{"compound": "Sc2AlNbO7", "space_group": "Cm", "system": "(010) surface, 4.4 Å film", "method": "r2SCAN+rVV10", "CBM depth below vacuum [eV]": 1.97}
{"compound": "V₇Si (100)", "space_group": "I4/mmm, tetragonal", "system": "film 6.3 angstroms in thickness", "method": "HSE06", "workfunction [eV]": 4.66}
{"compound": "Sr₃V₂AsO₇", "space_group": "Cm, monoclinic", "system": "dopants on mutually distant sites", "method": "HSE06", "remark": "doubtful: the moment doesn't fit the electron count, so bands are partly filled on this k-mesh", "theoretical widest DOS gap near the Fermi level EF [eV]": 1.374, "theoretical HOMO-LUMO energy gap ΔEHL [eV]": 0.000, "total spin moment per cell [Bohr magnetons]": 1, "largest single-site spin moment (m_max) [Bohr magnetons]": 0.364}
{"compound": "GaAlB₂P₄ (010)", "space_group": "Cm, monoclinic", "system": "film 8.7 angstroms in thickness", "method": "HSE06", "theoretical minimum direct energy gap [eV]": 1.600}
{"compound": "MgCdZr6", "space_group": "Cmmm", "method": "PBEsol", "E_form [eV per atom]": -0.05}
{"compound": "Sc4TiIr5", "space_group": "P4/mmm", "system": "(110) surface, 8.7 Å film", "method": "HSEsol", "theoretical bandgap energy [eV]": 0.00}
{"compound": "HfTaB4", "space_group": "P6/mmm", "system": "V substituting for Hf, 1 in 4", "method": "HSE06", "electronic density of states near the Fermi level (within about 0.4 eV) [states/eV per atom]": 0.193, "spin polarisation near the Fermi level [%]": 4.64, "total spin moment per cell [Bohr magnetons]": 1.939, "largest single-site spin moment (m_max) [Bohr magnetons]": 1.686}
{"compound": "Sc4As2PSe", "space_group": "P4/mmm", "method": "PBEsol", "theoretical bandgap energy [eV]": 0.00}
{"compound": "quadruple perovskite EuCu₃Mn₄O₁₂", "system": "Fe replacing Mn (Fe(Mn)), substitution level 1/8", "method": "PBEsol", "remark": "not the ground state", "substitutional energy [eV]": 1.42}
{"compound": "KBa₃Nb₄O₁₂", "space_group": "P4/mmm, tetragonal", "system": "neutral Nb vacancy defect (Vac(Nb)), 40-atom supercell, referenced to the pure elements", "method": "HSE06", "remark": "doubtful: it includes the strain energy of another functional's geometry", "formation enthalpy [eV]": 2.34}
{"compound": "CsLiCu₂Br₄", "space_group": "I222, orthorhombic", "method": "r2SCAN+D4+SOC", "me* [m_0]": 0.53}
{"compound": "ZnTiSiO5", "space_group": "Cc", "system": "Al substituting for Si, 1 in 4", "method": "HSE06", "substitutional energy [eV]": 2.54}